Simulation summary

With PBEsol, we obtain for Ba3 Pd2 Zn4 in C2/m a bulk modulus B0 of 41 GPa.
With GAM, we obtain for CaF2 in P42/mnm a bulk modulus B0 of 65 GPa. When CaF2 (phase not stated) is measured, the bulk modulus is 90 GPa (300 K, cubic, from single-crystal elastic constants).
Calculations on ScSiTe3 in P-31m with rev-vdW-DF2 yield a bulk modulus B0 of 26 GPa.
Calculations on Al1 C1 Hf1 Zr2 in Cmc21 with PET-OMat-S (machine-learned potential) yield a bulk modulus B0 of 128 GPa.
Calculations on ordered HgS0.4Se0.6 in Cm with Stillinger-Weber (force field) yield a bulk modulus B0 of 58 GPa.
Calculations on Zr4CoAg in P4/mmm with PET-OMat-S (machine-learned potential) yield a bulk modulus B0 of 101 GPa.
With PET-OMat-S (machine-learned potential), we obtain for Co4 Mn2 Ni8 Pd1 Pt1 in I-42m a bulk modulus B0 of 155 GPa.
Calculations on Pt4Ag in C2/m with PBEsol yield a bulk modulus B0 of 246 GPa.